Computed values

When TlBiP2S6 (space group P21) is calculated with DFT-r2SCAN, the mean vibrational wavenumber of the Tl sublattice is 36 1/cm, the mean vibrational wavenumber of the Bi sublattice is 64 1/cm, the mean vibrational wavenumber of the P sublattice is 404 1/cm and the mean vibrational wavenumber of the S sublattice is 229 1/cm.